DFT results

crystal	space group	system	method	result
SrCaO2	P4/nmm, no. 129	(2+2) SL	r²SCAN	density 4.229 g/cm³; mean distance to the nearest neighbour 2.408 Å; lattice constant a 3.546 Å; lattice constant c 9.972 Å; mean distance from Sr to its 6 nearest neighbours 2.536 Å; mean distance from Ca to its 6 nearest neighbours 2.469 Å
CaGaP	P4/nmm, no. 129	-	r2SCAN+rVV10	volume 23.1 Å³ per atom
LaZnGa	P4/nmm, no. 129	-	PBEsol	resistivity times mean free path, ρλ (in the basal plane) 15.45 10⁻¹⁶ Ω m²; resistivity times mean free path, ρλ (along c) 42.94 10⁻¹⁶ Ω m²; Poisson's ratio (Hill average) 0.267; longitudinal speed of sound in a polycrystal 3.758 km/s; transverse speed of sound in a polycrystal 2.119 km/s; elastic Debye temperature 247.9 K
Au2Al2SSe3	C2	-	rVV10+U	volume 24.0 Å³ per atom